crystal & space group & case & functional & remark & result \\
\hline
amorphous In-Ga-Zn oxide (In:Ga:Zn = 3:2:1) & - & Ga atom (neighbours O at 1.87, 1.89, 1.95 and 2.20 Å; H at 1.62 Å; nearest metal Zn at 3.03 Å; 1.62 Å from the defect) at an O vacancy holding one H (charge -1; as H on metal; the missing O was bonded to 1 In, 1 Ga and 2 Zn; nearest metals Ga at 1.8 Å, Zn at 1.8 Å, In at 2.4 Å, Zn at 2.4 Å and Ga at 2.6 Å) & LAK on r2SCAN geometries & such values missed their lab check; a learned potential made the glass; it may ionize in a larger cell; metals trap two of the electrons, and in HSE06 such forms are almost never as stable as charge +1 & quadrupole interaction constant C_Q of the ⁷¹Ga nucleus 10.1 MHz; quadrupolar asymmetry parameter η_Q 0.64 \\
solid Fe(C7H6N)(C5H5) (C7H6N has SMILES N#CC[c-]1cccc1) & - & molecular crystal, space group P21/c, Z = 4 in the primitive cell & rev-vdW-DF2 & - & D_calc 1.559 g cm⁻³; unique-axis cell parameter 7.482 Å; Γ-point frequency of the lowest optical branch 28 cm^-1 \\
initially unpassivated rhodium (100) surface with fluorine adsorbed to an areal density of 27.9 atoms/nm² & - & surface unit cell of 1.15 nm² & rev-vdW-DF2//r2SCAN+rVV10 & a rebuilt layer, which a real surface needn't reach; its electronic state is in doubt; r2SCAN+rVV10 missed its lab check on level shifts; r2SCAN+rVV10's magnetism here may be an artefact & electron work function 6.81 eV; ΔWF vs. unmodified surface 1.43 eV \\
bare Pd(111) & - & C atom (in C2H5; bonded to 2 H and C, and to Pd of the surface) of the adsorbed product of the step ZnEt2 → ZnEt* + Et*, coverage 0.95 per nm² & r2SCAN ΔSCF on r2SCAN+rVV10 geometries & its lab check passed, but had no case like this; the product may have lower forms & BE(C 1s) relative to the Fermi edge with single-line experimental calibration 283.11 eV \\
amorphous In-Ga-Zn oxide (In:Ga:Zn = 2:3:1) & - & O atom (neighbours Ga at 1.93 Å (which has 5 O), Zn at 1.98 Å (4 O), In at 2.14 Å (6 O); 3.54 Å from the defect) at an O vacancy with one H 2.0 Å away (charge -1; as H on metal; the missing O was bonded to 1 In and 2 Ga; the metals nearest to the vacant site are In at 1.5 Å, Ga at 2.0 Å, Ga at 2.6 Å, Zn at 3.3 Å and Ga at 3.4 Å) & LAK ΔSCF on r2SCAN geometries & not checked against measurements; a learned potential made the glass; it may ionize in a larger cell; metals trap two of the electrons, and in HSE06 such forms are almost never as stable as charge +1; without the cell's charged background, about 0.2 eV higher per unit of positive charge & O 1s BE shift vs. mean O BE of the defect-free film -0.23 eV \\
GaP (F-43m) with Be on 6.25% of the Ga sites (1.5×10²¹ cm⁻³) & - & periodic array of neutral dopants, at the undoped r2SCAN lattice, no spin-orbit coupling & TASK on r2SCAN geometries & not checked against measurements & VBM energy of the doped crystal relative to the pristine VBM, after alignment at the host cores 0.099 eV; VBM spectral weight 98 %; atom-projected weight of Be at the valence band edge E_V 1.0 %; host-core-aligned shift of the conduction band minimum (CBM) with doping 0.091 eV; Bloch character retained by the conduction band edge 96 %; proportion of the CBM wavefunction residing on Be 0.8 % \\
C5H5N adsorbed on clean Au(111) & - & molecularly adsorbed at 0.86 per nm² & vdW-DF2 & the same calculation in r2SCAN+rVV10 missed its lab check; the real surface's reconstruction is left out & electronic adsorption energy ΔE_ads, exothermic negative -0.60 eV \\
Al_Sn in free-standing puckered monolayer SnS & - & - & r2SCAN+rVV10 & a lower bound, as the guest's own compounds aren't counted; not checked against measurements & neutral defect formation energy (Sn-rich, Al from fcc Al) -0.36 eV; neutral defect formation energy (S-rich, Al from fcc Al) -1.13 eV \\
dissociation of adsorbed CH3CH2I into adsorbed CH3CHI and H on Mo(110) with 2.3 preadsorbed Cp ligands per nm² & - & 1.75 nm² surface supercell & rev-vdW-DF2 & this method missed its lab check on clean surfaces' barriers; only an estimate, as no saddle converged; a reactant or product has no intact minimum; further bonds break past the saddle & E_a from the adsorbed reactant 0.31 eV \\
reaction of adsorbed Al(CH3CH(CH2)CH3)3 with adsorbed CuCl to Al(CH3CH(CH2)CH3)3Cl* + Cu* on η2 phase CuAl(001), Al/Cu-terminated, axes b < c < a & - & - & rev-vdW-DF2 & this method puts whole depositions too far uphill; a pose with a barely broken bond is lower & reaction energy E_rxn, non-interacting separate adsorbates 0.31 eV \\
zinc-blende ZnS & F-43m & Ga on Zn's site & r2SCAN & - & no. of unpaired electrons for defect charge +1 0.0; no. of unpaired electrons for defect charge 0 1; no. of unpaired electrons for defect charge -1 0.0 \\
diamond cubic Si & Fd-3m & Zn on Si's site next to interstitial Cr, charge 0, spin 2, about Cs symmetry, nucleus: Si with 4 Si at 2.33 to 2.36 Å, 4.86 Å from the atom with the most spin, mean of 2 alike & PBEsol on HSE06 geometries & - & Voronoi atomic spin population ρ 0.025 electrons \\
amorphous oxide with a metal composition of In:Ga:Zn = 5:1:6 & - & Zn atom (bonded to 4 O; 3.05 Å from the defect) at an O vacancy holding one H (charge +1; as H on metal; the missing O was bonded to 2 In and 2 Zn; nearest metals Zn at 1.7 Å, In at 2.0 Å, In at 2.6 Å, Zn at 2.8 Å and Zn at 3.0 Å) & HSE06 on r2SCAN geometries & such values missed their lab check; a learned potential made the glass & zinc-67 quadrupolar coupling C_Q 13.6 MHz \\
bare Ta(110) & - & ordered monolayer of the sulfonic acid C12H26O3S (R-SO3H → RSO3* + ½ H2, R = dodecyl), 4.35 molecules per nm², 1 per cell & BEEF-vdW on rev-vdW-DF2 geometries & this kind of calculation missed its lab check; such changes were mostly too negative; its size may be too small, as electrons can leak through the layer & work function change upon coating -3.23 eV \\
cubic diamond (C) & - & substitutional gold impurity (AuC), charge -1, spin 1, about C3v symmetry, nucleus: C with 4 C at 1.47 to 1.56 Å, 2.66 Å from the atom with the most spin, mean of 3 alike & r2SCAN on HSE06 geometries & - & Voronoi atomic spin population ρ -0.008 electrons \\
carbon on the oxygen site near the interface of a-Al2O3 on a-InGaZnO4 & - & 3.5 angstroms inside the InGaZnO4 (amorphous) from interface 2 & TASK & one site in one model; shallow levels aren't counted; a nearby site is lower; a lower state of another sort isn't counted; includes a wider rearrangement of the stack & thermodynamically stable charge state with E_F at the valence band maximum of amorphous InGaZnO4 6 e; q at E_F = E_CBM of amorphous InGaZnO4 4 e \\